First-principles data

amorphous InGaZnO4 (a-InGaZnO4), In atom (bonded to 6 O; 4.00 Å from the defect) at interstitial H (charge -1; as H on metal; nearest metals Zn at 1.8 Å, In at 1.8 Å, In at 2.6 Å, In at 3.2 Å and Ga at 3.3 Å) by HSE06 on r2SCAN geometries (remark: such values missed their lab check, which had only other elements; a learned potential made the glass; usually not the lowest form at this charge; includes a lasting rearrangement of the glass) → quadrupole coupling constant C_Q of ¹¹⁵In -202 MHz